DFT results

low-cristobalite SiO2(101) carrying 4.9 surface-bound OCH3 species per nm², aniline adsorbed, A = 1.63 nm² per cell by r²SCAN+rVV10 → change in the surface-normal dipole moment per cell on adsorption, positive if its positive end is on the vacuum side -0.44 e Å, zero-point energy correction to the adsorption energy 0.03 eV, harmonic adsorption entropy at 250 °C and 1 bar -167 J/(mol K)
amorphous InGaZnO4 of low density (5.53 g/cm³), Zn atom (bonded to 4 O at 1.91 to 1.98 Å), defect-free, quenched sample 6 by r²SCAN (remark: such values missed their lab check; a learned potential made the glass; the sign means little, as η is near 1) → electric quadrupole interaction constant C_Q(⁶⁷Zn) 12.8 MHz, asymmetry η_Q of the quadrupole coupling tensor 0.98